DFT results

SnCaO₃ (space group Cmcm), under uniaxial strain of -1% in the [100] direction by r²SCAN → static dielectric constant κ 12.3; vs experiment: unstrained SnCaO3 (perovskite, Pnma): static permittivity = 14 (ceramic, 293 K, at 1 MHz)
ZrAl₂ZnN₄ (space group Pm) by r²SCAN → static dielectric constant κ 10.8